{"compound": "BaPbHf2O6", "space_group": "P4/mmm", "method": "SevenNet-0 (machine-learned potential)", "bulk modulus [GPa]": 165}
{"compound": "SmYAu2Bi4", "space_group": "P4mm", "method": "MACE-MPA-0 (machine-learned potential)", "bulk modulus [GPa]": 55}
{"compound": "rutile NbO2", "method": "PBEsol", "bulk modulus [GPa]": 254, "experimental value": "NbO2 (I41/a): bulk modulus 235 GPa"}
{"compound": "chalcopyrite CdSnAs2", "space_group": "I-42d", "method": "PET-OMAD-S (machine-learned potential)", "bulk modulus [GPa]": 54}
{"compound": "R8 Si", "space_group": "R-3", "method": "PBEsol", "bulk modulus [GPa]": 86, "experimental value": "bulk modulus 108 GPa (Si-XII (r8), pressure derivative fixed at 5, compression)"}
{"compound": "AuNi2Sn", "space_group": "P-6m2", "method": "SevenNet-l3i5 (machine-learned potential)", "bulk modulus [GPa]": 142}
{"compound": "PdCuIn4", "space_group": "I422", "method": "MACE-MPA-0 (machine-learned potential)", "bulk modulus [GPa]": 67}
{"compound": "Ge3C", "space_group": "P-4m2", "method": "LDA", "bulk modulus [GPa]": 115}
{"compound": "AuNi3Sn4", "space_group": "P2/m", "method": "SevenNet-l3i5 (machine-learned potential)", "bulk modulus [GPa]": 104}
{"compound": "PdCuNiSn", "space_group": "Pmn2_1", "method": "MACE-MPA-0 (machine-learned potential)", "bulk modulus [GPa]": 138}
{"compound": "PtAsCu6", "space_group": "Fm-3m", "method": "r²SCAN", "bulk modulus [GPa]": 162}
{"compound": "MnZn", "space_group": "Pm-3m", "method": "r²SCAN", "remark": "not the ground state; doubtful", "bulk modulus [GPa]": 92}
{"compound": "ordered Hf0.5Zr0.5", "space_group": "P-6m2", "method": "PBE", "bulk modulus [GPa]": 101}
{"compound": "trigonal Te", "space_group": "P3_221", "method": "PBEsol", "bulk modulus [GPa]": 36, "experimental value": "bulk modulus 23 GPa (298 K, isothermal)"}
{"compound": "ordered GaP0.6As0.4", "space_group": "R3m", "method": "PET-MAD-S 1.6 (machine-learned potential)", "bulk modulus [GPa]": 72}
{"compound": "Cu3Au-type PtCu3", "method": "PET-OMat-S (machine-learned potential)", "bulk modulus [GPa]": 174}
{"compound": "L12 NiAu3", "method": "PBEsol", "bulk modulus [GPa]": 183}
{"compound": "Cd3HgSTe3", "space_group": "Pm", "method": "RPBE", "bulk modulus [GPa]": 39}
{"compound": "CrAuO2", "space_group": "R-3m", "system": "P = 10 GPa", "method": "r²SCAN", "bulk modulus [GPa]": 229}
{"compound": "Hf2ZrNbN4", "space_group": "P-6m2", "method": "PET-MAD-S 1.6 (machine-learned potential)", "bulk modulus [GPa]": 231}
{"compound": "ordered Hf0.75Zr0.25O2", "space_group": "P-1", "method": "SevenNet-l3i5 (machine-learned potential)", "bulk modulus [GPa]": 170}
{"compound": "ThPdSn", "space_group": "F-43m", "method": "AM05", "bulk modulus [GPa]": 108}
{"compound": "Li3AgAuH5", "space_group": "Imm2", "method": "PBE+D3(BJ)", "bulk modulus [GPa]": 42}
{"compound": "luzonite-type Ga0.75In0.25N", "method": "PBEsol", "bulk modulus [GPa]": 171}
{"compound": "wurtzite InAs", "space_group": "P6_3mc", "method": "MACE-MPA-0+D3(BJ) (machine-learned potential)", "bulk modulus [GPa]": 58, "experimental value": "InAs (zincblende, F-43m): bulk modulus 60 GPa"}
{"compound": "TaAl12", "space_group": "Im-3", "method": "PET-OMat-S (machine-learned potential)", "bulk modulus [GPa]": 83}
{"compound": "Li4Ru3NiO8", "space_group": "R-3m", "method": "PET-OMat-S (machine-learned potential)", "bulk modulus [GPa]": 109}
{"compound": "inverse perovskite Ba3PbO", "space_group": "Pm-3m", "method": "PBE+D3(BJ)", "bulk modulus [GPa]": 37}
{"compound": "purple plague (AuAl2)", "space_group": "Fm-3m", "system": "using the AuGa2 cell parameters", "method": "LDA", "bulk modulus [GPa]": 102}
{"compound": "Pb2SnTiO6", "space_group": "P4mm", "method": "PBE", "remark": "doubtful: the cell is unstable against strain in DFT", "bulk modulus [GPa]": 93}
{"compound": "YAlAs2", "space_group": "P4/mmm", "method": "PET-OMat-S (machine-learned potential)", "bulk modulus [GPa]": 78}
{"compound": "RbH8InN4", "space_group": "P4/n", "method": "SevenNet-l3i5+D3(BJ) (machine-learned potential)", "bulk modulus [GPa]": 16}